HfZr2Ni3PdAs4 (Pm) | HSE06+SOC | 300 K undoped thermopower along the axis of third-highest σ -3 μV K⁻¹ | 600 K undoped thermopower along the axis of third-highest σ -12 μV K⁻¹ | 900 K undoped thermopower along the axis of third-highest σ -26 μV K⁻¹
NiO6PbSe2 (Cmc21) | r2SCAN+U and HSE06 | centre of the most intense infrared absorption band 700 cm-1 | infrared intensity IIR of the strongest IR-active phonon 1022 km/mol | total integrated IR intensity 5850 km/mol | max. polar LO freq. 821 cm-1
Ca4MgTe5 (R-3m) | r2SCAN+rVV10 and r2SCAN | centre of the most intense infrared absorption band 166 cm-1 | infrared intensity IIR of the strongest IR-active phonon 1222 km/mol | total integrated IR intensity 3112 km/mol | max. polar LO freq. 246 cm-1
IrNi2O6Zn (R3), at 300 K | r2SCAN+U | κL 7.3 W/(m·K) | phonon thermal conductivity of the isotopically pure crystal 7.4 W/(m·K) | polycrystalline lattice thermal conductivity (100 nm grain size) 4.4 W/(m·K) | thermal diffusivity due to phonons 2.4 mm²/s | isochoric volumetric heat capacity 3.12 MJ/(m³ K) | heat-capacity-weighted anharmonic linewidth-to-frequency ratio in percent 1.8